DFT results

## Ta2CN(11-20) surface in P3m1, trigonal, 9.7 Å thick
LDA results
average DOS within approximately ±0.2 eV of the Fermi level: 0.483 states/eV per atom

## In2AsP in P3m1, trigonal, substitutional Fe impurity at the In site (next to 1 As and 3 P), substitution level 1/18
PBEsol results
remark: doubtful: the moment doesn't fit the electron count, so bands are partly filled on this k-mesh
net spin magnetisation per cell: 4.457 μ_B
maximum site-projected spin moment: 3.142 μ_B

## Ta3NbO10 in Cm
PBE results
remark: doubtful: it includes the strain energy of another functional's geometry
energy of mixing ΔE_mix (reference states: Ta2O5 and Nb2O5, both in space group Cmmm): -0.394 meV per atom

## Pt3Hg(111) surface in Pm-3m, cubic, 11.5 Å thick
WC results
remark: doubtful: it includes the strain energy of another functional's geometry
surface energy per unit area: 1.30 J/m²

## TiSn3S4Se4 in Cm, monoclinic
LDA results
computed electronic gap between occupied and empty levels: 0.000 eV

## carbon(111) surface in Fd-3m, cubic, slab thickness 6.2 Å, H-passivated
PBEsol results
surface energy referenced to the bulk and molecular H2: -0.919 J/m²

## Ba3EuO4 in Pm-3m
MACE-MPA-0 (machine-learned potential) results
atomic volume: 20.8 Å^3/atom

## CaBe2CS(11-20) surface in P3m1, trigonal, 3.4 Å thick
PBEsol results
computed E_gap: 1.18 eV

## BaMg2Bi2 in P-3m1, trigonal
r2SCAN+D3(BJ) results
computed widest gap in the density of states around EF: 1.075 eV
computed electronic gap between occupied and empty levels: 1.075 eV

## Ti2CrN3 in Immm, orthorhombic
PET-OMat-S (machine-learned potential) results
remark: without LO-TO splitting
highest phonon wavenumber at q = 0 (without LO–TO splitting): 578 cm⁻¹

## CaIn2 in P6_3/mmc, hexagonal
PBEsol results
formation energy per atom: -0.49 eV atom⁻¹

## KRbAgAlF6 in F-43m, cubic
r2SCAN results
computed widest gap in the density of states around EF: 3.740 eV
computed electronic gap between occupied and empty levels: 3.740 eV